1. monoclinic GaAlO3 (C2/m), -1% biaxial strain in the (001) plane: PET-OMat-S (machine-learned potential) E(ε) − E(0) 2.393 meV/atom, direction-averaged in-plane stress σ_ip (positive for tension) -3.692 GPa
2. Ga₄Al₂P₃As₃ (P3m1), uniaxial strain ε = -1% along [11-20]: PET-OMat-S+D3(BJ) (machine-learned potential) E(ε) − E(0) 0.821 meV/atom, σ (uniaxial, tension positive) -1.205 GPa
3. SiO2 (Pna21), +0.8% uniaxial strain along [001]: non-SCC DFTB (tight binding) E(ε) − E(0) 0.204 meV/atom, σ (uniaxial, tension positive) 0.594 GPa
4. Ba₂HfPbO₆ (P4/mmm), uniaxial strain ε = +4.5% along [100]: DFT (PBE) E(ε) − E(0) 18.33 meV/atom, σ (uniaxial, tension positive) 8.007 GPa